PBEsol on HSE06 geometries gives a Ta dopant on a Si site in zinc-blende Si$_{0.5}$Ge$_{0.5}$ (an ordered alloy, charge -1, spin 1, about Td symmetry, nucleus: Ta with 4 Ge at 2.52 Å, part of the defect and with the most spin) (remark: transition-metal guests' couplings missed their lab check; the orbital term is left out, and may be large; the isotropic part lacks core polarization) a ¹⁸¹Ta anisotropic hyperfine parameter b (A∥ = a + 2b) of 0.00 MHz.
PBEsol on HSE06 geometries predicts that Ta on Al's site in α-Al2O3 in R-3c (charge -3, spin 1/2, about C1 symmetry, nucleus: Ta with 6 O at 2.10 to 2.24 Å, part of the defect and with the most spin) (remark: transition-metal guests' couplings missed their lab check; this charge is never the stable one; the orbital term is left out, and may be large; the isotropic part lacks core polarization) has a ¹⁸¹Ta anisotropic hyperfine parameter b (A∥ = a + 2b) of -54.8 MHz.